First-principles data

amorphous indium-gallium oxide (1:1 In:Ga), O atom (bonded to 1 In and 2 Ga; 2.65 Å from the defect) at an O vacancy holding one H (charge +1; as H on metal; the missing O was bonded to 3 In and 1 Ga; nearest metals Ga at 1.9 Å, In at 2.3 Å, In at 2.6 Å, In at 2.7 Å and Ga at 3.6 Å); r²SCAN (remark: not checked against measurements; a learned potential made the glass; without the cell's charged background, about 0.2 eV higher per unit of positive charge; with the core hole its sign may differ); initial-state ΔBE(O 1s) vs. the O mean in the defect-free film 0.69 eV; initial-state contribution to the O 1s binding energy shift, referenced to the same atom with no defect present 0.29 eV
hafnon (hafnium(IV) silicate), yttrium substitutional on hafnium, charge 0, spin 1/2, about C1 symmetry, nucleus: Y with 8 O at 2.21 to 2.39 Å, part of the defect, 4.8 Å from the atom with the most spin; HSE (remark: the defect's images may have set the spin's place); net spin within the atom's Voronoi cell 0.002 electrons; integrated p spin density inside the atomic PAW sphere 0.003 electrons; d-orbital spin population in the atom's PAW sphere 0.001 electrons